With r²SCAN, we obtain for Ir2 Ru1 W1 in P4/mmm, #123 an e-ph resistivity at room temperature (I ∥ ab) of 11.13 micro-ohm cm, a phonon contribution to the c-axis resistivity at room temperature of 9.677 micro-ohm cm, an electron-phonon mass enhancement parameter λ of 0.321 and an electron MFP at room temperature of 12.70 nm. With r²SCAN, we obtain for YTaB4 in P6/mmm an e-ph resistivity at room temperature (I ∥ ab) of 6.915 micro-ohm cm, a phonon contribution to the c-axis resistivity at room temperature of 13.31 micro-ohm cm, an electron-phonon mass enhancement parameter λ of 0.207 and an electron MFP at room temperature of 24.23 nm. With r²SCAN, we obtain for Al3 Cu2 W3 in P3m1, #156 an e-ph resistivity at room temperature (I ∥ ab) of 63.11 micro-ohm cm, a phonon contribution to the c-axis resistivity at room temperature of 196.7 micro-ohm cm, an electron-phonon mass enhancement parameter λ of 0.679 and an electron MFP at room temperature of 2.533 nm. Calculations on Ge2 Pt1 Si1 Sr1 in I4mm, #107 with r²SCAN yield an e-ph resistivity at room temperature (I ∥ ab) of 18.33 micro-ohm cm, a phonon contribution to the c-axis resistivity at room temperature of 24.54 micro-ohm cm, an electron-phonon mass enhancement parameter λ of 0.472 and an electron MFP at room temperature of 8.607 nm. With r²SCAN, we obtain for LaCaNi4In2 in P-6m2 an e-ph resistivity at room temperature (I ∥ ab) of 17.31 micro-ohm cm, a phonon contribution to the c-axis resistivity at room temperature of 44.23 micro-ohm cm, an electron-phonon mass enhancement parameter λ of 0.411 and an electron MFP at room temperature of 5.678 nm. Calculations on Cu4 Ni2 Y1 in I4/mmm, #139 (lattice parameters set to YNi2Zn4 values) with r²SCAN (remark: doubtful) yield an e-ph resistivity at room temperature (I ∥ ab) of 13.81 micro-ohm cm. With r²SCAN, we obtain for N5 Ta2 V1 Zr2 in P-6m2, #187 an e-ph resistivity at room temperature (I ∥ ab) of 34.97 micro-ohm cm, a phonon contribution to the c-axis resistivity at room temperature of 177.7 micro-ohm cm, an electron-phonon mass enhancement parameter λ of 0.472 and an electron MFP at room temperature of 4.209 nm. With r²SCAN, we obtain for Y4CNO2 in I4/mmm an e-ph resistivity at room temperature (I ∥ ab) of 21.26 micro-ohm cm, a phonon contribution to the c-axis resistivity at room temperature of 22.04 micro-ohm cm, an electron-phonon mass enhancement parameter λ of 0.320 and an electron MFP at room temperature of 10.47 nm.